First-principles data

Crystal & Case & Theory & Remark & Result \\
\hline
reaction Al(dmap)(CH3)* → Al(dmap)* + CH3* on Al-terminated Ni2Al3(10-11) & dmap: 1-dimethylamino-2-propoxide & harmonic transition-state theory on optB88-vdW//rev-vdW-DF2 & the same calculation in rev-vdW-DF2 missed its lab check on barriers & log10 of the forward rate constant in s⁻¹ (200 °C) 4.0; log10 of the forward rate constant in s⁻¹ (300 °C) 5.5; log10 of the forward rate constant in s⁻¹ (400 °C) 6.5; log10 of the backward rate constant in s⁻¹ (300 °C, per site at unit coverages) 4.8 \\
the reaction Rh(MeCp)(chd)* → Rh(cyclo[C(CH2)CHCHCHCH])(chd)* + H* on Rh(211) precovered with 1.7 (MeCp) per nm² & 1.78 nm² cell, chd: 1,3-cyclohexadiene & harmonic transition-state theory on r2SCAN+rVV10//rev-vdW-DF2 & the same calculation in rev-vdW-DF2 missed its lab check on clean surfaces' barriers; an adsorbed state may be short-lived; the layer has a lower arrangement that the search missed; the slab's lower magnetic state isn't used; may be too fast, as any rise to the separated fragments isn't counted & log10 of the forward rate constant in s⁻¹ (200 °C) 7.5; log10 of the forward rate constant in s⁻¹ (300 °C) 8.4; log10 of the forward rate constant in s⁻¹ (400 °C) 9.1 \\
reaction Ti(N(CH3)2)4* + H* → Ti(N(CH3)2)3* + HN(CH3)2* on Si-terminated C54-TiSi2(111) precovered with 13.2 H per nm² & cell cross-section 1.82 nm^2 & harmonic transition-state theory on RPBE//rev-vdW-DF2 & the surface itself rearranges; the layer rearranges into a lower form than its reference; the layer has a lower arrangement that the search missed; the search may have missed a lower arrangement of the layer; may include a further rebuilding of the surface; may be too fast, as any rise to the separated fragments isn't counted & log10 of the forward rate constant in s⁻¹ (200 °C, per site at unit coverages) -8.1; log10 of the forward rate constant in s⁻¹ (300 °C, per site at unit coverages) -4.4; log10 of the forward rate constant in s⁻¹ (400 °C, per site at unit coverages) -1.8 \\
reaction Ru(C2H5)Cp(CO)2* → RuCp(CO)2* + C2H5* on Ru(10-15) precovered with 1.8 (Cp) per nm² & cell cross-section 1.69 nm^2 & harmonic transition-state theory on RPBE//rev-vdW-DF2 & the barrier may be far too high, as the path may not begin at the reactant's lowest pose; may be too fast, as any rise to the separated fragments isn't counted & log10 of the forward rate constant in s⁻¹ (200 °C) 0.9; log10 of the forward rate constant in s⁻¹ (300 °C) 3.0; log10 of the forward rate constant in s⁻¹ (400 °C) 4.4; log10 of the reaction probability per collision from the gas (300 °C, if the layer doesn't block it) -11.5 \\